GGA-PBE predicts that TiHfN [Pmn2$_1$] (+3.6% axial strain in the [010] direction) has a calculated band gap of 0.00 eV.